First-principles data

r2SCAN meta-GGA run on In2O3 with an amorphous structure, O atom (bonded to 4 In at 2.16 to 2.20 Å), undefected host, quenched structure no. 6 (remark: such values missed their lab check; a learned potential made the glass) finished: quadrupole coupling C_Q of ¹⁷O = 1.13 MHz, field-gradient asymmetry η = 0.53